First-principles data

NbTa4Mo4 (space group Imm2) / DFT-HSE06 / near-Fermi-level density of states (DOS, window half-width ≈ 0.4 eV): 0.639 states/eV per atom / ΔH_mix relative to NbMo8 (I4/mmm) and NbTa8 (I4/mmm): -148.2 meV/atom
cadmium polonide (110) surface (space group F-43m), 14.2 Å film / DFT-HSE06 / calculated lowest direct band-gap energy E_dir: 1.028 eV
YNbN2 (010) surface (space group Pnma), 4.9 Å film / DFT-PBEsol / workfunction: 3.31 eV
HgPbO3 (11-20) surface (space group R-3), 11.6 Å film / MACE-MPA-0 (machine-learned potential) / E_surf: 0.59 J/m2
1T-silicon ditelluride, I dopant on a Te site, 1 in 36 / r2SCAN+D3(BJ)-ATM (remark: doubtful) / near-Fermi-level density of states (DOS, window half-width ≈ 0.4 eV): 0.333 states/eV per atom
RuSn2 (space group I4/mcm), Pt substituting for Ru, 1 in 8 / DFT-PBEsol / lattice parameter a: 6.384 Å / cell length c: 5.699 Å / average distance from the dopant site to its 10 nearest neighbors: 2.829 Å / per-atom volume change ΔV/V0: 0.668 %
La3In5 (space group Cmcm) / DFT-PBEsol / B0: 56 GPa
YTiSi2O7 (space group C2) / HLE16 / largest single-site spin moment (m_max): 1.026 Bohr magnetons
Sc5Ru4Au (space group P4/mmm) / PET-MAD-S 1.6 (machine-learned potential) / elastic tensor component C44: 43.53 GPa / Hill-averaged Poisson ratio: 0.298 / longitudinal acoustic velocity (polycrystalline average): 4.967 km s⁻¹ / polycrystalline shear wave velocity: 2.664 km s⁻¹ / elastic Debye temperature θD: 345.3 K
RbGaSbH (11-20) surface (space group P3m1), 8.7 Å film / DFT-PBEsol / calculated E_gap: 1.44 eV
MgLuAlO4 (11-20) surface (space group R3m), 5.0 Å film / DFT-PBEsol / calculated lowest direct band-gap energy E_dir: 3.120 eV
TlHF2 (space group I4/mcm) / DFT-r2SCAN / electron band mass: 0.47 m_e
Ag2Cu3Al8 (space group Cmmm) / DFT-HSE06 / near-Fermi-level density of states (DOS, window half-width ≈ 0.4 eV): 0.219 states/eV per atom
Gd2YZn6Al6 (space group Fmmm) / MACE-MPA-0 (machine-learned potential) / isotropic shear modulus μ (Hill approximation): 50.36 GPa / Young's modulus E in the Hill approximation: 125.6 GPa / Γ-point frequency of the computational cell's topmost phonon branch: 279.6 1/cm / ΔH_mix relative to YZn2Al2 (I4/mmm) and GdZn2Al2 (I4/mmm): 0.226 meV/atom / Hill-averaged Poisson ratio: 0.247 / longitudinal acoustic velocity (polycrystalline average): 5.156 km s⁻¹
KAgReBr3Cl3 (space group P1) / DFT-r2SCAN / E_f: -1.02 eV per atom
breyite (calcium metasilicate) / DFT-PBEsol / E_f: -3.08 eV per atom; vs lab value: formation enthalpy = -1630 kJ/mol, or -3.379 eV/atom (wollastonite, 298 K, derived from reaction equilibria, phase equilibrium experiments)
Co2Ni3 (110) surface (space group I4/mmm), 6.9 Å film / HSEsol (remark: doubtful: the run may have ended in a false, metastable or unconverged electronic or spin state) / workfunction: 4.44 eV
K2CuCoH6 (space group P-3m1), (11-20) surface, 8.3 Å film / DFT-HSE06 / E_vac − E_CBM: 1.93 eV
V3Cr5 (space group Im-3m), neutral Cr monovacancy (next to 2 Cr and 6 V), 32-atom cell, Cr-rich / DFT-PBEsol / E_form: 3.19 eV
Ba3Sr5Bi8O20 (space group Pm) / MACE-MPA-0 (machine-learned potential) / atomic volume: 21.5 A^3/atom
MnAs2F12, neutral F vacancy (site 5 of 6) in a sheet, 45-atom cell / DFT-r2SCAN (remark: doubtful) / ionization potential: 7.75 eV
Hf2CrN3 (001) surface (space group Immm), 9.2 Å film / HSE12s / workfunction: 3.74 eV
NiIn2Te4 (space group I-4), Pt dopant on a Ni site, 1 in 5 / PBEsol+DMFT / largest lasting magnetic moment of any d shell in the paramagnetic regime: 0.555 Bohr magnetons / instantaneous d-shell moment (maximum over sites): 1.043 Bohr magnetons
Ba6PtS5 (space group C2/m) / DFT-PBEsol / atomic volume: 31.6 A^3/atom